Calculated properties

According to PBEsol, In<sub>3</sub>BP<sub>2</sub>Sb<sub>2</sub> in Pmm2, #25 has a lowest optical phonon frequency at Γ (imaginary shown as negative) of -52.36 1/cm.
According to MACE-MPA-0+D3(BJ) (machine-learned potential), YPSe<sub>4</sub> in P-1, #2 (at p = 1 GPa) has a lowest optical phonon frequency at Γ (imaginary shown as negative) of 38.65 1/cm.
At the r²SCAN level, AgF in P63/mmc (-2.4% biaxial strain in the (0001) plane) shows a lowest optical phonon frequency at Γ (imaginary shown as negative) of 61.33 1/cm.
According to r²SCAN, Fe<sub>2</sub>Mn<sub>2</sub>Al in R-3m, #166 has a lowest optical phonon frequency at Γ (imaginary shown as negative) of 175.3 1/cm.
At the HSE06 level, TlCd<sub>2</sub>BO<sub>3</sub>BrCl in R3, #146 shows a lowest optical phonon frequency at Γ (imaginary shown as negative) of 18.85 1/cm.
At the HSE06 level, ScIrGa<sub>2</sub> in Cmcm, #63 (at p = 1.5 GPa) shows a lowest optical phonon frequency at Γ (imaginary shown as negative) of 75.33 1/cm.
At the Tersoff (force field) level, GeSi<sub>3</sub> in P2/m, #10 (-1.5% (010) biaxial strain) shows a lowest optical phonon frequency at Γ (imaginary shown as negative) of 132.0 1/cm.
At the HSE06 level, Zr2VAl3 in R-3m (+2.4% uniaxial strain along [0001]) shows a lowest optical phonon frequency at Γ (imaginary shown as negative) of 138.0 1/cm.
At the SevenNet-l3i5 (machine-learned potential) level, Rb<sub>2</sub>TeF<sub>4</sub>Br<sub>2</sub> in I4/mmm, #139 shows a lowest optical phonon frequency at Γ (imaginary shown as negative) of 28.24 1/cm.
According to HSE06+D3(BJ), Ti<sub>2</sub>GeAsTe<sub>2</sub> in P-4m2, #115 has a lowest optical phonon frequency at Γ (imaginary shown as negative) of 85.03 1/cm.
According to MACE-MPA-0 (machine-learned potential), LiYAuGa in F-43m, #216 has a lowest optical phonon frequency at Γ (imaginary shown as negative) of 114.0 1/cm.
At the PET-OMAD-S (machine-learned potential) level, LaScPt2Zn in I-4m2 (-1.5% biaxial strain in the (001) plane) shows a lowest optical phonon frequency at Γ (imaginary shown as negative) of 71.91 1/cm.